Calculated properties

[Hartree-Fock] KSnFI2 (P21/m), +3% biaxial strain parallel to (001): calculated VBM–CBM gap = 8.5 eV
[r²SCAN] Mg2Y2LuIn (P-3m1), +1.5% biaxial strain in the (0001) plane, other dimensions held (remark: without LO-TO splitting): ω_max(Γ) = 241 1/cm
[PBEsol+D3(BJ)] CsBiSTe (R3m): calculated Eg^dir = 1.304 eV
[vdW-DF-cx] Mg3BN3 (P4/mmm), +3% (001) biaxial strain, out-of-plane dimension fixed (remark: without LO-TO splitting): ω_max(Γ) = 1689 1/cm